{"formula": "S substituting for Ni at the Σ3 (111)[1-10] symmetric tilt grain boundary in CsCl-type NiAl", "case": "3.52 solute atoms per nm²", "xc": "r²SCAN", "remark": "the solute changed the boundary's structure", "nearest-neighbor S-Ni distance (shortest) [Å]": 2.19, "nearest-neighbor S-Al distance (shortest) [Å]": 2.33, "S solute Bader net charge [e]": -1.59, "extra boundary-normal displacement of the grains compared with the clean boundary (positive = expansion) [Å]": 0.31}